At the r2SCAN meta-GGA level, orthorhombic Fe14 Mn1 Si1 in Cmmm shows a modulus of elasticity in tension of 180 GPa and an elastic anisotropy (universal index) of 1.5.
At the r2SCAN+rVV10 level, the BaO (001) (rock salt type)/Sb (0001) interface (remark: this method failed its lab check) shows a contact angle of 74 deg.
At the r2SCAN meta-GGA level, rhombohedral B2 Bi1 Ca1 O6 in R-3 shows an energy above the convex hull of 45 meV/atom, an E_coh of 5.72 eV atom⁻¹ and a heat of formation with spin-orbit effects included of -2.288 eV atom⁻¹.
According to HSE06 with spin–orbit coupling, electrons in KHCO3 in P21/c has a Seebeck coefficient S at T = 300 K and doping concentration 1e+21 cm⁻³ of -19 uV/K.
At the r2SCAN+U level, a disordered solid solution of Zn0.375Ni0.625O in Fm-3m shows a net spin magnetic moment per atom of 0.00 μB per atom.
According to r2SCAN+rVV10 with HSE06 band edges, the rhombohedral Ca2PI (0001)/hexagonal InN (0001)A heterojunction has a hole barrier from Ca2PI into InN of 1.27 eV and an electron barrier from InN into Ca2PI of 2.91 eV.
According to r2SCAN meta-GGA, orthorhombic Al4 Fe1 Sr1 in Pmma has an AFM ordering temperature (T_N) of 244 K and a smallest spin wave velocity of 21 km s⁻¹.
According to r2SCAN with HSE06 band edges, O on N's site in YZn3N3 in P63/mmc (site 4f at 1/3 2/3 0.08, in equilibrium with the phases into which the crystal would decompose) has a formation energy with the Fermi level at midgap of 0.70 eV.
According to r2SCAN meta-GGA, orthorhombic Ca1 Cu1 S3 Y1 in Cmcm has a hole-polaron mass m_pol of 1.9 m_e.
According to r2SCAN+rVV10, R3m GeTe(11-20) on P63/mmc SrIn2P2(0001) has a dipole potential step across the interface of 0.09 eV.
According to r2SCAN with spin–orbit coupling, orthorhombic Ca2 Ni1 Rh2 in Immm has a Rh orbital moment for magnetization along [3 0 −4] of 0.033 μB and a m_L(Rh) with the spin axis along [1 0 0.17] of 0.043 μB.
At the r2SCAN with spin–orbit coupling level, hole-type charge carriers in hexagonal AlSe (aluminum monoselenide) in P6_3/mmc shows a Seebeck coefficient S at T = 900 K and doping concentration 1e+21 cm⁻³ of 86 uV/K.
At the r2SCAN with HSE06 band edges level, Hf on Si's site in Hf3SiO8 in I-42m (in the growth that favours it most) (remark: further charges may be stable) shows an E_f(q = 0, E_F = E_VBM) of 0.55 eV.
At the r2SCAN meta-GGA level, tetragonal As2 Ca1 Ir1 Ru1 in I-4m2 shows a Ru quadrupolar coupling constant C_Q (absolute value) of 8.86 MHz, a highest-frequency Ru NQR line of 2.66 MHz, a V_zz(Ir) of 10.8 ×10²¹ V/m², an electric field gradient asymmetry η at the iridium nucleus of 0.00, an Ir quadrupolar coupling constant C_Q (absolute value) of 212 MHz and a highest-frequency Ir NQR line of 106 MHz.
According to r2SCAN with spin–orbit coupling, orthorhombic Co2 Ga1 Hf2 in Immm has a Hf orbital magnetic moment (spin quantization axis along b) of -0.014 μB and a local orbital moment on Hf for spin quantisation along the a axis of -0.016 μB.
According to r2SCAN shifted to the HSE06 gap, orthorhombic H2 In1 Rb1 in Cmcm has an α_direct at λ = 589 nm of 17 per μm.
At the r2SCAN with HSE06 band edges level, the vanadium self-interstitial in scheelite-type yttrium orthovanadate in I4_1/a shows a zero-phonon line for hole capture in charge state +2 of 2.27 eV, a Franck-Condon shift d_FC for capture of a hole by a center of charge +2 of 0.75 eV, a ⟨ħω⟩ (h⁺ capture, initial q = +2) of 66 meV, a lower limit on the Huang–Rhys factor for hole capture by a center of charge +2 of 11.3, a classical hole capture barrier (q = +2) of 0.77 eV and an emission peak energy for radiative hole capture in charge state +2 of 1.52 eV.
According to r2SCAN meta-GGA, orthorhombic Ba1 Ga1 Pt2 in Pmmn has a V_zz(Pt) of 26.8 ×10²¹ V/m² and an electric field gradient asymmetry η at the platinum nucleus of 0.32.
According to r2SCAN with HSE06 band edges, Nb incorporated on the Ti sublattice (Nb_Ti) in monoclinic La2Ti2O7 (lanthanum dititanate) in P2_1 (site 2a at 0.42 0.55 0.17, in the growth that favours it most) (remark: further charges may be stable) has a formation energy with the Fermi level at midgap of -1.54 eV.
According to r2SCAN meta-GGA, iridium-193 Mössbauer spectra of orthorhombic Cu1 In2 Ir1 in Amm2 has a quadrupole splitting ΔE_Q of Ir of 1.91 mm/s, a V_zz(Ir) of 12.3 ×10²¹ V/m² and an electric field gradient asymmetry η at the iridium nucleus of 0.09.
At the r2SCAN+rVV10 with HSE06 band edges level, a Sn-site vacancy (V_Sn) in rhombohedral Ge7 Sn1 Te8 in R3m (in the growth that favours it most) (remark: Its formation energy is below zero at every Fermi level, so either the crystal takes up this defect in bulk, or a competing phase that would limit it isn't listed) shows a formation energy with the Fermi level at midgap of -0.88 eV.
According to r2SCAN meta-GGA, rhombohedral Ag1 Ca2 O6 Os1 in R3 has a spin-wave stiffness coefficient of 709 meV Å² and an exchange stiffness constant of 2.1 pJ/m.
According to r2SCAN with HSE06 band edges, the N self-interstitial (N_i) in monoclinic Ga1 La2 N3 in C2/c (in equilibrium with the phases into which the crystal would decompose) has an E_f(q = +3, E_F = E_VBM) of -0.16 eV.
According to r2SCAN meta-GGA, orthorhombic Fe1 Ir5 Sc6 in Immm has an absolute local spin moment on Fe including SOC of 2.42 μB.